a 4-atom Bi cluster on Si(111), with one H on each top Si atom, lowest form found, unreacted with the surface; GGA-PBEsol (remark: the same calculation in r2SCAN+rVV10 missed its lab check; rests on an intact structure that is metastable against reacting with the surface); energy per atom to break the cluster up completely into isolated adatoms on the surface 2.29 eV; energy required to detach a single atom from the cluster onto the bare surface as an isolated adatom 3.83 eV
clean Mo(110), reaction MeSH → CH3S* + H* (by C-H scission; MeSH = methanethiol), 1.12 nm² cell; rev-vdW-DF2//r2SCAN+rVV10 (remark: r2SCAN+rVV10 missed its lab check on barriers); E_TS − E_IS, with the adsorbed state as initial state (IS) 0.70 eV; saddle-point energy relative to the isolated reactants -0.93 eV
Ta₂Si (ditantalum silicide) (I4/mcm, tetragonal), r2SCAN structure; r2SCAN + spin-orbit coupling + Boltzmann transport with a constant mean free path (remark: not checked against measurements); Δρ_⊥/ρ_0 (orbital, averaged over three axes, Bλ = 100 T·nm) 1.4 %; Δρ_⊥/ρ_0 (orbital, averaged over three axes, Bλ = 1000 T·nm) 52 %; relative resistivity change from orbital motion in a longitudinal magnetic field, averaged over three axes at Bℓ = 100 T nm 0.77 %; relative resistivity change from orbital motion in a longitudinal magnetic field, averaged over three axes at Bℓ = 1000 T nm 15 %
amorphous SiO₂ film surface with an areal OH density of 4.1/nm², reaction [CHO2]* + HfCl4 → Cl* + [CHO2]HfCl3 at a full inhibitor layer of HCOOH (bound by HCOOH + OH* → CHO2* + H2O; 4.1 per nm²), less one molecule per cell,, 1.45 nm² cell, gas at 10 Pa; transition-state theory on HSE06-D3(BJ)//r2SCAN+rVV10 (remark: not checked against measurements; an unconfirmed saddle; one patch of a glass that a learned potential made; the slab has a lower form; with estimated vibrations); log10 of the rate constant from the adsorbed state in s⁻¹ at 250 °C 5.3